DFT results

1. Pb6Te5 (space group No. 12): r2SCAN+rVV10 formation enthalpy -0.32 eV/atom
2. SnS2 (space group Fd-3m), (111) surface: DFT (r2SCAN) γ_surf 0.39 J m-2
3. Sc9In3O2 (space group No. 164): DFT (r2SCAN) elastic shear modulus 56 GPa, modulus of elasticity 138 GPa
4. neodymium gallate (space group No. 62), gap: HSE06, wavelength: 589, thickness: 500: r2SCAN with independent particles and HSE06's gap, where absorption reaches 1 per μm (remark: by direct transitions alone, 0.11 eV above the indirect gap) absorption onset (α = 1 μm⁻¹) 5.71 eV
5. La4PtIn12 (space group No. 229): DFT (r2SCAN) lowest principal value of ρe-ph at 300 K from the r2SCAN functional 31.41 uOhm cm
6. Cs2Rb2O (space group No. 55), (081)-oriented surface: r2SCAN+rVV10 γ_surf 0.13 J m-2
7. stannite copper magnesium tin selenide, (001)-oriented surface: DFT (r2SCAN) ionization energy 5.06 eV
8. Cu4Au3Al2 (space group P-1), (001) surface: DFT (r2SCAN) workfunction 4.86 eV
9. AsTeSe3 (space group P21/m): r2SCAN+rVV10 D_calc 5.38 g/cm³, signed distance to the hull of all other phases (positive above) 128 meV atom⁻¹, cohesive energy per atom 2.68 eV/atom, density of states at the Fermi energy 0.28 per eV per atom
10. CaCu5-type ThNi5: DFT (r2SCAN) largest atom-resolved magnetic moment 0.41 Bohr magnetons, μ0M 0.19 T, magnitude of the spin polarization at the Fermi level 49 %, energetic preference for ferromagnetism over the lowest-lying alternative ordering 17 meV per magnetic atom
11. ZrCu5 (space group No. 216): DFT (r2SCAN) clean-limit London penetration depth (r2SCAN, with any spin-orbit correction) 57 nm, intrinsic coherence length ξ0 (r²SCAN, SOC-corrected where applicable) 436 nm, λ⟨ω²⟩ (r2SCAN, with any SOC correction) 150 meV², α²F-weighted log-average phonon energy from r2SCAN, including any correction for SOC 15.8 meV
12. MnPtTeO6 (space group P-31c): PBEsol+DMFT at 600 K with no U on the anions, paramagnetic, at long wavelengths n(ω→0) from DMFT 2.48
13. Ca2NiWO6 (space group No. 14): r2SCAN+U (remark: without scattering by spins) a-axis lattice thermal conductivity κ_lat at 300 K (r2SCAN+U, phonon BTE) 5.08 W/mK, lattice thermal conductivity along the b axis at 300 K (BTE, r2SCAN+U) 4.68 W/mK, lattice thermal conductivity along the c axis at 300 K (BTE, r2SCAN+U) 5.24 W/mK, phonon thermal conductivity κph in the direction where it is highest, from the Boltzmann equation with r2SCAN+U at 300 K 5.64 W/mK, average κL at 300 K without isotope scattering (r2SCAN+U, phonon BTE) 5.14 W/mK
14. Gd3Ni6Al2 (space group Im-3m): DFT (r2SCAN) elastic shear modulus 54 GPa, modulus of elasticity 138 GPa
15. Cd4SeS3 (space group No. 160): a calculation of effective masses (r2SCAN on HSE06's structure, without spin-orbit coupling) VB1–VB2 splitting at the VBM 0.00 eV
16. Pd5Te6 (space group No. 12), (021)-oriented surface: r2SCAN+rVV10 γ_surf 0.49 J m-2
17. LaCuSe2 (space group P21/c): DFT (r2SCAN) κL along a at 300 K (BTE, r2SCAN) 1.20 W/mK, r2SCAN lattice thermal conductivity κL in the b direction at 300 K from the phonon Boltzmann equation 1.40 W/mK, c-axis κ_lat at 300 K from first-principles Boltzmann transport (r²SCAN) 1.19 W/mK, κ-weighted median phonon MFP (r2SCAN, BTE, 300 K) 24.1 nm, isotopically pure average lattice thermal conductivity at 300 K (r2SCAN, BTE) 1.26 W/mK, four-phonon scattering fraction for heat-carrying modes at 300 K from the Boltzmann transport equation with r2SCAN 17.0 %
18. Mg5(PO4)3F (space group No. 176): DFT (r2SCAN) atomic volume 10.2 Å³ per atom
19. Mg2V4O9 (space group No. 2): r2SCAN+U largest atom-resolved magnetic moment 1.44 Bohr magnetons, μ0M 0.47 T, energetic preference for ferromagnetism over the lowest-lying alternative ordering 7 meV per magnetic atom
20. Ce2Tc (space group No. 139): DFT (r2SCAN) net magnetic moment μ 0.00 μ_B/atom
21. Zr2TaC2 (space group No. 15): Meep, on r2SCAN WGP ER (λ = 248 nm) 34.7 dB, optical transmission through the wire-grid polarizer (WGP) at 248 nm 44 %
22. 18R-SnSe2 (space group R-3m): r2SCAN+rVV10 formation enthalpy -0.44 eV/atom [experimental value: SnSe2 (P-3m1): formation enthalpy -125 kJ/mol (298 K)]
23. K4BeP2 (space group No. 166), temperature: 300: Boltzmann equation in PET-MAD, on a structure that the potential relaxed and DFT didn't MLIP-BTE fraction of phonon thermal conductivity arising from intermode tunneling at 300 K 11.98 %, 4ph share of the total scattering rate of heat-carrying phonons at 300 K (phonon BTE with an ML potential) 12.8 %, Λ at κ_cum/κL = 0.5 (MLP-based phonon BTE, 300 K) 11.9 nm, lattice thermal conductivity κa at 300 K (Boltzmann transport, ML potential) 1.43 W/mK, lattice thermal conductivity κb at 300 K from BTE calculations with an ML potential 1.43 W/mK, κph ∥ c (300 K, BTE, ML potential) 1.42 W/mK
24. Ag2GaAlSe4 (space group No. 82): hybrid DFT (HSE06) formation enthalpy -0.67 eV/atom